Calculated properties

1. ordered In0.5Al0.5P0.5As0.5 (Pmm2), +3% biaxial strain in the (001) plane, other dimensions held: DFT (PBEsol) computed smallest direct gap 0.524 eV
2. ordered In0.5Ga0.25Al0.25As (R3m): DFT (PBE) computed band gap 0.0 eV